Calculated properties

Calculations on interstitial As in ZrO2 in Pca21 with r2SCAN with HSE06 band edges (remark: a lower state may be missing) yield a zero-phonon line for electron capture in charge state +2 of 2.87 eV, a relaxation energy for electron capture in charge state +2 of 1.12 eV and a spectral width of the emission at T = 300 K (e⁻ capture, initial q = +2) of 0.67 eV.

Calculations on interstitial magnesium (Mg_i) in tetragonal barium titanium oxide with DD-RSH-CAM (remark: the perfect host is probably unstable at 0 K; a lower state may be missing; this method missed its lab check on levels) yield a zero-phonon transition energy for hole capture by the q = +1 defect of 3.84 eV, a dFC (hole capture, initial charge state +1) of 1.02 eV, a mean phonon energy Eph for capture of a hole by the +1 charge state of 87 meV, a lower limit on the Huang–Rhys factor for hole capture by a center of charge +1 of 11.7, a crossing-point barrier for nonradiative multiphonon hole capture by the center in charge state +1 of 1.95 eV and a luminescence peak if a centre of charge +1 captures a hole radiatively of 2.82 eV.

With DFT-HSE06, we obtain for calcium at the silicon position (Ca_Si) in tetragonal ordered Ge0.25Si0.75 in #115 (ordered alloy, Wyckoff position 2g with 2 Si and 2 Ge neighbors at an average distance of 2.38 Å) (remark: may be too deep; this method missed its lab check on levels) a zero-phonon line for electron capture in charge state 0 of 0.52 eV.

With DD-RSH-CAM, we obtain for cobalt at the tungsten position (Co_W) in tungstenite (tungsten disulphide) in #194 (remark: this method missed its lab check on levels) a zero-phonon transition energy for hole capture by the q = -2 defect of 0.98 eV, a dFC (hole capture, initial charge state -2) of 0.03 eV, a luminescence peak if a centre of charge -2 captures a hole radiatively of 0.95 eV and a FWHM at 300 K of the luminescence from hole capture by a centre of charge -2 of 0.10 eV.

Calculations on Ta on C's site in 3C-SiC in F-43m with r2SCAN with HSE06 band edges (remark: a charge may not be stable) yield a zero-phonon line for electron capture in charge state +2 of 1.31 eV, a relaxation energy for electron capture in charge state +2 of 0.45 eV, an average vibrational quantum for electron capture by a centre of charge +2 of 52 meV, a Huang–Rhys factor S (lower bound, electron capture, q = +2) of 8.6, a classical barrier height Eb for radiationless electron capture at defect charge +2 of 0.42 eV and a spectral width of the emission at T = 300 K (e⁻ capture, initial q = +2) of 0.41 eV.

Calculations on indium at the hafnium position (In_Hf) in triclinic ordered Hf0.5Zr0.5O2 in #2 (alloy with ordered site occupancies) with r2SCAN with HSE06 band edges + a polaron self-interaction correction (remark: a charge may not be stable; this method missed its lab check on levels) yield a zero-phonon line for electron capture in charge state 0 of 4.60 eV, a relaxation energy for electron capture in charge state 0 of 1.07 eV, an average vibrational quantum for electron capture by a centre of charge 0 of 52 meV, a Huang–Rhys factor S (lower bound, electron capture, q = 0) of 20.6, a classical barrier height Eb for radiationless electron capture at defect charge 0 of 2.93 eV and a spectral width of the emission at T = 300 K (e⁻ capture, initial q = 0) of 0.63 eV.

Calculations on interstitial silver (Ag_i) in ferroelectric orthorhombic hafnium dioxide with r2SCAN with HSE06 band edges (remark: a lower state may be missing; the carriers may be the host's own) yield a zero-phonon transition energy for hole capture by the q = -1 defect of 4.12 eV, a dFC (hole capture, initial charge state -1) of 0.99 eV, a mean phonon energy Eph for capture of a hole by the -1 charge state of 57 meV, a lower limit on the Huang–Rhys factor for hole capture by a center of charge -1 of 17.5, a crossing-point barrier for nonradiative multiphonon hole capture by the center in charge state -1 of 2.46 eV and a FWHM at 300 K of the luminescence from hole capture by a centre of charge -1 of 0.63 eV.

Calculations on interstitial Ta in γ-InSe in R3m with r2SCAN+rVV10 with HSE06 band edges (remark: a lower state may be missing; a charge may not be stable) yield a zero-phonon transition energy for hole capture by the q = +1 defect of 0.87 eV, a dFC (hole capture, initial charge state +1) of 0.68 eV, a mean phonon energy Eph for capture of a hole by the +1 charge state of 10 meV, a lower limit on the Huang–Rhys factor for hole capture by a center of charge +1 of 66.4 and a crossing-point barrier for nonradiative multiphonon hole capture by the center in charge state +1 of 0.01 eV.

Calculations on copper at the silicon position (Cu_Si) in low quartz (silicon dioxide) with DFT-HSE06 (remark: this method missed its lab check on levels) yield a zero-phonon transition energy for hole capture by the q = -2 defect of 4.30 eV, a dFC (hole capture, initial charge state -2) of 1.00 eV, a mean phonon energy Eph for capture of a hole by the -2 charge state of 100 meV, a lower limit on the Huang–Rhys factor for hole capture by a center of charge -2 of 10.0, a crossing-point barrier for nonradiative multiphonon hole capture by the center in charge state -2 of 2.75 eV and a luminescence peak if a centre of charge -2 captures a hole radiatively of 3.31 eV.

Calculations on interstitial Ni in BN in F-43m with r2SCAN with HSE06 band edges (remark: a lower state may be missing) yield a zero-phonon line for electron capture in charge state +1 of 3.77 eV, a relaxation energy for electron capture in charge state +1 of 1.19 eV, an average vibrational quantum for electron capture by a centre of charge +1 of 85 meV, a Huang–Rhys factor S (lower bound, electron capture, q = +1) of 14.1, a classical barrier height Eb for radiationless electron capture at defect charge +1 of 1.39 eV and a spectral width of the emission at T = 300 K (e⁻ capture, initial q = +1) of 0.78 eV.

Calculations on tantalum at the cadmium position (Ta_Cd) in zinc-blende cadmium(II) sulfide in #216 with DFT-HSE06 yield a zero-phonon transition energy for hole capture by the q = +2 defect of 1.08 eV, a dFC (hole capture, initial charge state +2) of 0.59 eV, a mean phonon energy Eph for capture of a hole by the +2 charge state of 38 meV, a lower limit on the Huang–Rhys factor for hole capture by a center of charge +2 of 15.5, a crossing-point barrier for nonradiative multiphonon hole capture by the center in charge state +2 of 0.10 eV and a luminescence peak if a centre of charge +2 captures a hole radiatively of 0.49 eV.

Calculations on zirconium at the aluminum position (Zr_Al) in alpha-aluminium oxide in #167 with DFT-HSE06 (remark: this method missed its lab check on levels) yield a zero-phonon transition energy for hole capture by the q = 0 defect of 6.12 eV, a dFC (hole capture, initial charge state 0) of 1.13 eV, a mean phonon energy Eph for capture of a hole by the 0 charge state of 93 meV, a lower limit on the Huang–Rhys factor for hole capture by a center of charge 0 of 12.2, a crossing-point barrier for nonradiative multiphonon hole capture by the center in charge state 0 of 5.49 eV and a luminescence peak if a centre of charge 0 captures a hole radiatively of 4.99 eV.

Calculations on Ru on Sr's site in cubic SrTiO3 in Pm-3m with r2SCAN with HSE06 band edges yield a zero-phonon transition energy for hole capture by the q = +1 defect of 1.82 eV, a dFC (hole capture, initial charge state +1) of 0.77 eV, a mean phonon energy Eph for capture of a hole by the +1 charge state of 63 meV, a lower limit on the Huang–Rhys factor for hole capture by a center of charge +1 of 12.2, a crossing-point barrier for nonradiative multiphonon hole capture by the center in charge state +1 of 0.35 eV and a FWHM at 300 K of the luminescence from hole capture by a centre of charge +1 of 0.57 eV.

With r2SCAN with HSE06 band edges, we obtain for C on Al's site in InAl7N8 in Cm (an ordered alloy, on the 4b site with 4 N neighbours at a mean 1.89 Å) (remark: this method missed its lab check on levels) a zero-phonon transition energy for hole capture by the q = 0 defect of 3.30 eV, a dFC (hole capture, initial charge state 0) of 0.68 eV, a mean phonon energy Eph for capture of a hole by the 0 charge state of 96 meV, a lower limit on the Huang–Rhys factor for hole capture by a center of charge 0 of 7.1, a crossing-point barrier for nonradiative multiphonon hole capture by the center in charge state 0 of 2.50 eV and a FWHM at 300 K of the luminescence from hole capture by a centre of charge 0 of 0.62 eV.

With r2SCAN with HSE06 band edges, we obtain for interstitial cobalt (Co_i) in orthorhombic disilicon dinitride oxide in #36 (remark: a lower state may be missing; a charge may not be stable) a zero-phonon transition energy for hole capture by the q = 0 defect of 4.43 eV, a dFC (hole capture, initial charge state 0) of 2.02 eV, a mean phonon energy Eph for capture of a hole by the 0 charge state of 56 meV, a lower limit on the Huang–Rhys factor for hole capture by a center of charge 0 of 36.3, a crossing-point barrier for nonradiative multiphonon hole capture by the center in charge state 0 of 0.72 eV and a FWHM at 300 K of the luminescence from hole capture by a centre of charge 0 of 0.89 eV.

With DD-RSH-CAM, we obtain for Y on Sn's site in rutile SnO2 in P42/mnm (remark: a lower state may be missing; this method missed its lab check on levels) a zero-phonon line for electron capture in charge state 0 of 2.38 eV, a relaxation energy for electron capture in charge state 0 of 1.38 eV, an average vibrational quantum for electron capture by a centre of charge 0 of 48 meV, a Huang–Rhys factor S (lower bound, electron capture, q = 0) of 28.9, a classical barrier height Eb for radiationless electron capture at defect charge 0 of 0.18 eV and a luminescence band maximum for radiative capture of an electron by the defect with charge 0 of 0.99 eV.